PBEsol+SOC predicts that ordered ZrBr₂.₅Cl₀.₅ [Amm2, orthorhombic] (remark: doubtful: the gap is so narrow that the bands may be crossed or inverted) has a theoretical smallest direct gap of 0.187 eV.

r2SCAN meta-GGA gives ordered GaTa₀.₂₅Nb₀.₇₅O₄ [C2, monoclinic] (-2.4% uniaxial deformation along [001]) a theoretical smallest direct gap of 3.740 eV.